First-principles data

With r2SCAN, we obtain for the point defect Se(Sb) (site 1 of 4) in Al₆NAsSb₄ in No. 5 (1 out of 16) a substitution energy of -1.23 eV.
With rVV10, we obtain for the MgZrPd₂(110) surface in No. 225 (thickness t = 4.6 Å) an electronic DOS in a window of about ±0.2 eV centered on the Fermi energy of 0.926 states/eV per atom.
Calculations on Na₂LiPSe₄ in No. 82 with AM05 yield a hole effective mass (harmonic mean over directions) of 0.961 m_0.
Calculations on In2GaPAs2 in P1 with HSE06 yield a calculated largest spacing between adjacent energy levels near the Fermi level of 0.903 eV and a calculated E_LUMO − E_HOMO of 0.903 eV.
Calculations on the point defect Cd(Au) (next to 3 Au) in La₂Au₃Cu in No. 25 (1 out of 12) with WC yield an electronic DOS in a window of about ±0.4 eV centered on the Fermi energy of 0.692 states/eV per atom.
Calculations on the (100) surface of MgC2 in P42/mnm (7.8 Å film) with r2SCAN+rVV10 yield a calculated minimum direct band gap of 3.169 eV.
With rev-vdW-DF2, we obtain for the point defect Pb(Al) in Ir₃RhAl₄ in No. 139 (1 out of 16) an electronic DOS in a window of about ±0.4 eV centered on the Fermi energy of 0.264 states/eV per atom.
With PBEsol, we obtain for HfZrPd₂Ge₂ in No. 8 an electronic DOS in a window of about ±0.4 eV centered on the Fermi energy of 0.279 states/eV per atom and a mixing enthalpy with respect to P63mc ZrPdGe and P63mc HfPdGe of -1.112 meV/atom.
With HSE06, we obtain for Ta₃Mo in No. 71 an electronic DOS in a window of about ±0.4 eV centered on the Fermi energy of 0.775 states/eV per atom.
Calculations on the Ba₂SrMg(110) surface in No. 123 (thickness t = 9.2 Å) with HSE06 yield a calculated bandgap energy of 0.00 eV.
With r2SCAN, we obtain for a neutral Li interstitial in LiInP2O7 in P21 (44-atom cell) a total magnetic moment per cell of 1 μ_B and a maximum site-projected spin moment of 0.251 μ_B.
With PBEsol, we obtain for CsYLuBr₇ in No. 38 an electron effective mass m* of 0.85 m_0.
Calculations on V₃Cr₃W₂ in No. 5 with TM (remark: doubtful: it includes the strain energy of another functional's geometry) yield a formation energy of -0.03 eV per atom.
Calculations on the inverse trirutile Cr₂WO₆(100) surface (thickness t = 6.8 Å) with HSE06 (remark: not the ground state) yield a calculated bandgap energy of 1.78 eV.
Calculations on the neutral point defect Sn(S) (site 2 of 2) in Sn₃PS₄F₃ in No. 146 (33-atom supercell, referenced to the pure elements) with HSE06 (remark: doubtful: it includes the strain energy of another functional's geometry) yield a defect formation enthalpy ΔHf of 2.23 eV.
Calculations on the point defect Pb(Sn) in K₂NbSnO₆ in No. 225 (1 out of 4) with r2SCAN+SOC yield an electronic DOS in a window of about ±0.4 eV centered on the Fermi energy of 0.518 states/eV per atom.
With PBEsol, we obtain for the point defect Pb(Sb) in BaRh₂Sb in No. 166 (1 out of 8) a substitution energy of 1.25 eV.
With PBEsol, we obtain for rock-salt InN in Fm-3m a VRH Poisson's ratio of 0.255, a longitudinal acoustic velocity (polycrystalline average) of 6.119 km/s, a S-wave velocity of the polycrystalline material of 3.507 km/s and a θD^el of 498.9 K. Experiment gives InN (P63mc) a Debye temperature of 660 K (298 K).
Calculations on the (110) surface of MnAl4 in I4/m (8.8 Å film) with MACE-MPA-0 (machine-learned potential) yield a surface energy per unit area of 1.36 J/m².
With r2SCAN+D3(BJ)-ATM, we obtain for the In₄AlP₃Sb₂(100) surface in No. 119 (thickness t = 4.3 Å) an electron affinity χ of 3.71 eV.
With r2SCAN, we obtain for the neutral point defect Fᵢ in CaIn₂SnO₆ in No. 146 (30-atom host supercell) a calculated largest spacing between adjacent energy levels near the Fermi level of 2.010 eV and a calculated E_LUMO − E_HOMO of 0.000 eV.
Calculations on the point defect Ge(Ta) in M'-type gadolinium tantalate (1 out of 4) with HSE06 yield a calculated largest spacing between adjacent energy levels near the Fermi level of 4.995 eV, a calculated E_LUMO − E_HOMO of 0.000 eV, a total magnetic moment per cell of 27 μ_B and a maximum site-projected spin moment of 6.846 μ_B.
Calculations on MgCu₅ in No. 12 with WC (remark: doubtful: it includes the strain energy of another functional's geometry) yield a formation energy of -0.01 eV per atom.
Calculations on the neutral point defect Vac(Fe) in LaTi₂FeO₆ in No. 146 (40-atom supercell, referenced to the pure elements) with BEEF-vdW (remark: doubtful: it includes the strain energy of another functional's geometry) yield a defect formation enthalpy ΔHf of -1.71 eV.